Computed values

monoclinic RuRe3 (space group P21/m, No. 11) / r2SCAN+rVV10 / D(E) averaged from about 0.2 eV below to about 0.2 eV above E_F 0.818 states/eV per atom
rhombohedral HfPd4Al3 (space group R-3m, No. 166) / DFT (PBEsol) / D(E) averaged from about 0.2 eV below to about 0.2 eV above E_F 0.471 states/eV per atom
BaSrIr2O6 (space group P3m1) / rev-vdW-DF2 / D(E) averaged from about 0.2 eV below to about 0.2 eV above E_F 0.519 states/eV per atom
orthorhombic Ti2W2Co2NiPt (space group Cmmm, No. 65), (001) plane strained biaxially by +0.5% / r2SCAN meta-GGA / D(E) averaged from about 0.2 eV below to about 0.2 eV above E_F 0.887 states/eV per atom / strain-induced change in total energy 0.530 meV/atom / average in-plane normal stress (+ tensile, − compressive) 1.314 GPa